First-principles data

a-HfO$_2$ slab with 6.7 surface OH per nm², reaction Si(nPr)Cl3 → Si(nPr)Cl2* + Cl* (Si(nPr)Cl3 = trichloro(propyl)silane), 1.19 nm² periodic slab model | rev-vdW-DF2//r²SCAN+rVV10 (remark: r2SCAN+rVV10 missed its lab check on barriers; a lower path may exist; includes a rearrangement of the surface; one patch of a glass that a learned potential made; other bonds change too) | activation barrier (from the adsorbed state): 0.42 eV
pristine TiN(100), reaction C2H5S* → C2H5* + S* at a full inhibitor layer of diethyl sulfide (bound by Et2S → C2H5S* + C2H5*; 2.2 per nm²), 1.78 nm² periodic slab model | optB88-vdW//r²SCAN+rVV10 (remark: r2SCAN+rVV10 missed its lab check on layers' densities and losses; the reference surface relaxed to a lower form) | activation barrier: 1.60 eV